Simulation summary

crystal  system  theory  remark  result
AlMe2(OiPr) adsorbed on fluorinated monoclinic HfO2(001), with 7.6 bridging F per nm²  coverage 0.95 per nm², intact  r2SCAN+rVV10  not checked against measurements; one of several forms of this termination; counts from the monomer, though the vapour can be largely dimers; the surface is metastable, as it has a lower form  adsorption energy (negative if bound) -2.96 eV
Ge(100)-(2×1), with one H on each dimer atom versus amorphous SiO2 with 4.1 OH per nm²  initial uptake of SiH4 with no inhibitor, precursor at 10 Pa  transition-state theory on r2SCAN+rVV10 (no better than guessing on published processes)  this method missed its lab check on sticking probabilities; first steps on ideal surfaces, not a film's selectivity; one patch of a glass that a learned potential made; the slab has a lower form; this approach missed its lab check on selectivity  log10 of the uptake rate on H-terminated Ge over that on SiO2 (400 °C) -3.0; log10 of the uptake rate on H-terminated Ge over that on SiO2 (500 °C) -2.4; log10 of the uptake rate on H-terminated Ge over that on SiO2 (600 °C) -1.9
amorphous SiO2 with 4.1 OH per nm²  reaction Hacac → acac* + H* (by O-H scission, opening one of the surface's Si-O bonds; Hacac = acetylacetone (enol)), 1.45 nm² cell, gas at 10 Pa  transition-state theory on ωB97M-V//r2SCAN+rVV10  r2SCAN+rVV10 missed its lab check on sticking probabilities; one patch of a glass that a learned potential made; the product can fall back, so it assumes a further step that takes 1 s; the slab has a lower form; with estimated vibrations  log10 of the net rate per site in s⁻¹, ignoring competing reactions (150 °C) -5.0; log10 of the net rate per site in s⁻¹, ignoring competing reactions (250 °C) -5.0; log10 of the net rate per site in s⁻¹, ignoring competing reactions (350 °C) -6.5; log10 of the net rate per site in s⁻¹, ignoring competing reactions (450 °C) -7.7
reaction Mo((CH3)3CN)2(N(CH3)2)2(g) + 14 N2H4(g) → Mo(s) + HN(CH3)2(g) + CH3NCH2(g) + 8 HCN(g) + 22 NH3(g)  -  optB88-vdW//rev-vdW-DF2  this method missed its lab check, putting depositions too far uphill  electronic reaction energy -6.79 eV; reaction free energy with each gas at 1 bar (200 °C) -20.78 eV; reaction free energy with each gas at 1 bar (300 °C) -23.37 eV; reaction free energy with each gas at 1 bar (400 °C) -25.96 eV
(313) twin in C54-TiSi2  with a the shortest axis and c the longest  PBEsol + Landauer transport  the same calculation in r2SCAN missed its lab check on pure metals' clean boundaries  specific resistance 1.80 fΩ m²; mean electron reflection probability 53.5 %; Landauer conductance per area 0.2979 ×10¹⁵ S/m²
dicobalt hexacarbonyl tert-butylacetylene adsorbed on bare CoSi2(111), ending in a Si-Co-Si trilayer  coverage 0.91 per nm², intact  r2SCAN+rVV10  not checked against measurements  adsorption energy (negative if bound) -0.94 eV
formation of the SeBr⁺/H⁻ ion pair in electron collisions with free SeHBr molecules  -  ωB97M-V//ωB97X-D3(BJ)  not checked against measurements  thermochemical threshold energy at 0 K 11.32 eV
CHC + O → C2 + OH reaction with all species adsorbed on Cu(111)  -  harmonic transition-state theory on rev-vdW-DF2  this method missed its lab check on barriers  log10 of the forward rate constant in s⁻¹ (200 °C, per site at unit coverages) 4.9; log10 of the forward rate constant in s⁻¹ (300 °C, per site at unit coverages) 6.4; log10 of the forward rate constant in s⁻¹ (400 °C, per site at unit coverages) 7.4; log10 of the backward rate constant in s⁻¹ (300 °C, per site at unit coverages) 6.3